r2SCAN run on Hg2Zn2SeTe3 (space group P-4m2, No. 115), zinc-site antimony, substitution level 1/8 (remark: doubtful) finished: energy of substitution = 2.4 eV
PBEsol+DMFT run on FeF3 (space group I41/amd, No. 141) finished: maximum PM-phase persistent d-shell moment = 4.799 μB, largest instantaneous d-shell magnetic moment = 4.817 μB